Calculated properties

We ran transition-state theory on r2SCAN+rVV10 (no better than guessing on published processes) on the initial uptake of tetrakis(dimethylamido)hafnium after the inhibitor acetylacetone (enol) (100 Pa; a layer with a one-molecule gap in each cell wherever it stays) on native tungsten oxide, modeled as amorphous WO3 with 4.1 OH groups per nm², relative to amorphous HfO2 with 6.7 OH groups per nm² (precursor at 10 Pa) (remark: this method missed its lab check on sticking probabilities; first steps on ideal surfaces, not a film's selectivity; one patch of a glass that a learned potential made; the limits are for a further step that takes 1 s or no time; this approach missed its lab check on selectivity; uptake on HfO2 is rough; uptake on oxidised W is rough) and found that its log₁₀ of uptake rate on oxidized W over HfO2 (lower limit, 150 °C) is 7.3, its log₁₀ of uptake rate on oxidized W over HfO2 (lower limit, 250 °C) is 7.9, its log₁₀ of uptake rate on oxidized W over HfO2 (lower limit, 350 °C) is 8.3, its upper bound of the log10 uptake-rate ratio of oxidised W to HfO2 at 150 °C is 18.0, its upper bound of the log10 uptake-rate ratio of oxidised W to HfO2 at 250 °C is 17.3 and its upper bound of the log10 uptake-rate ratio of oxidised W to HfO2 at 350 °C is 16.1.